diamond cubic Si (space group Fd-3m), S on Si's site next to Sb on Si's site, in its lowest form at each charge by HSE06 (remark: a charge isn't stable at this strain) => E_f(ε) − E_f(0) for charge state q = 0, biaxial strain ε = +2% in the (001) plane, most favorable orientation -247 meV